Calculated properties

compound & symmetry & functional & result \\
\hline
FeTeS & Pmn2$_1$ & GW (G₀W₀@PBE) & calculated E$_{gap}$ 0.71 eV \\
LiFe$_2$Al$_3$O$_8$ & R3m & PBE+U & volume 9.8 A^3/atom \\